First-principles data

Ti3Rh (Cmcm), (001) surface, 8.8 Å film by PBEsol => workfunction 4.31 eV
rhombohedral Sc₄HfAl₂ (0001) surface (#166), 7.3 Å thick by r2SCAN+SOC => workfunction 2.82 eV
marcasite-type NiSe₂ (100) surface (#58), 9.7 Å thick by LDA => workfunction 5.09 eV
tetragonal Ti₅In₂Sn (100) surface (#139), 6.2 Å thick by r2SCAN => workfunction 4.22 eV
tetragonal Sc₄Ni₅Zn (110) surface (#123), 6.6 Å thick by HSEsol => workfunction 3.84 eV
Ba₂In₃Bi₂, (100) film, thickness ≈ 12 Å, indices referred to the ordered cell, As substituted for the outermost Bi by HSE06 (remark: doubtful: this k-mesh is coarse for a metal) => workfunction 3.23 eV
trigonal Ca₂Cu₃ (10-10) surface (#164), 10.6 Å thick by r2SCAN+rVV10 => workfunction 3.19 eV
rhombohedral Ti₂GaC (11-20) surface (#166), 9.1 Å thick by HSE06 => workfunction 3.23 eV
Mg6In2N (Fm-3m), (111) surface, 20.4 Å film by HSEsol => workfunction 3.95 eV
hexagonal HfOsAs (10-10) surface (#189), 5.6 Å thick by PBEsol => workfunction 4.09 eV
tetragonal LuCuAs₂ (100) surface (#129), 9.5 Å thick by r2SCAN => workfunction 4.53 eV
tetragonal Y₄Sc₃ (101) surface (#139), 13.6 Å thick by r2SCAN => workfunction 3.13 eV